We ran B3LYP-D4/C-PCM with no outer waters on Mn(C3H4N2)2(H2O)4²⁺ (aq) (octahedral, sextet, ligand bound by 2 ring N, protonated at ring N ×2; ligand, in any protonation state: imidazole) and found that its bond length from Mn to the ligand's ring N is 2.187 Å, its shortest bond length from Mn to water is 2.253 Å and its longest bond length from Mn to water is 2.268 Å.